Simulation summary

| crystal | space group | method | reflectance dip wavelength [nm] | reflectivity at the dip [%] |
|---|---|---|---|---|
| Ge1 Sn1 Tb1 | #63 | DFT-r2SCAN | 460 | 47 |
| AgTi4S8 | R-3m | DFT-r2SCAN | 440 | 24 |
| C1 Te1 Y2 | #160 | DFT-r2SCAN | 520 | 28 |
| Ti3AlC4 | Pm-3m | DFT-r2SCAN | 510 | 44 |
| TaFe2 | P63/mmc | DFT-r2SCAN | 700 | 57 |
| Cu1 Mg2 Pt1 | #225 | DFT-r2SCAN | 550 | 61 |
| Li2 Nd2 Si3 | #63 | DFT-r2SCAN | 470 | 44 |
| Mn1 V3 | #223 | DFT-r2SCAN | 420 | 51 |
| Cu2 Mg1 Si2 Y1 | #164 | DFT-r2SCAN | 500 | 43 |
| C1 N5 Ti6 | #12 | DFT-r2SCAN | 500 | 16 |
| N1 Rh2 Ti4 | #227 | DFT-r2SCAN | 570 | 49 |
| V8Mo4Cr | C2/m | DFT-r2SCAN | 400 | 55 |
| Ba2 Sn1 Zn3 | #69 | DFT-r2SCAN | 510 | 33 |
| rocksalt americium phosphide | - | DFT-r2SCAN | 540 | 28 |
| FeNiP | P4/nmm | DFT-r2SCAN | 450 | 49 |
| Cr1 Mo3 | #65 | DFT-r2SCAN | 430 | 58 |
| CaLa2Pd4As4 | Pmmm | DFT-r2SCAN | 610 | 40 |
| Ga2 Pd5 Sc1 | #139 | DFT-r2SCAN | 650 | 49 |
| Mg2 Y1 Zn2 | #139 | DFT-r2SCAN | 430 | 50 |
| In2 Pd1 | #225 | DFT-r2SCAN | 530 | 52 |
| ZrPd2In2 | Pmmn | DFT-r2SCAN | 390 | 43 |
| ScPt5Al2 | I4/mmm | DFT-r2SCAN | 650 | 49 |
| Sc5 Se1 Sn3 | #193 | DFT-r2SCAN | 410 | 41 |
| CsCl-type GdAl | - | DFT-r2SCAN | 490 | 56 |